Calculated properties

At the HSE level, nickel incorporated on the platinum sublattice (Ni_Pt) in intermetallic PtCuAl (P-3m1, No. 164) (site fraction 1/12) shows an average DOS within approximately ±0.4 eV of the Fermi level of 0.281 states/eV per atom.
At the GGA-PBEsol level, lithium incorporated on the zinc sublattice (Li_Zn) in intermetallic Rh3Zn (I4/mmm, No. 139) (site fraction 1/8) shows an average DOS within approximately ±0.4 eV of the Fermi level of 0.890 states/eV per atom.
According to r²SCAN+SOC, intermetallic AlW4 (I4/m, No. 87) has an average DOS within approximately ±0.4 eV of the Fermi level of 0.452 states/eV per atom.
At the HSE level, a neutral vacancy on the gallium sublattice (V_Ga) (site 2 of 3) in Ga3BN2P2 (P3m1, No. 156) (32 atoms/cell) shows an average DOS within approximately ±0.4 eV of the Fermi level of 0.111 states/eV per atom.
At the r²SCAN level, Sn substituting for Si in Mn2Ni3Si (P63/mmc) (1 in 6) shows an average DOS within approximately ±0.4 eV of the Fermi level of 0.473 states/eV per atom, a near-E_F spin polarization of -10.48 %, a net spin magnetization integrated over the cell of 52.99 μB and a maximum local spin moment of 3.979 μB.
According to GGA-PBEsol, Ni2B (I4/mcm) has an average DOS within approximately ±0.4 eV of the Fermi level of 0.651 states/eV per atom.
At the DFT-LDA level, Ba4Ir3RhSb4F4 (I-42m, No. 121) shows an average DOS within approximately ±0.4 eV of the Fermi level of 0.502 states/eV per atom.
According to r²SCAN, indium incorporated on the magnesium sublattice (In_Mg) in intermetallic Mg2YPd5 (I4/mmm, No. 139) (site fraction 1/8) has an average DOS within approximately ±0.4 eV of the Fermi level of 0.320 states/eV per atom.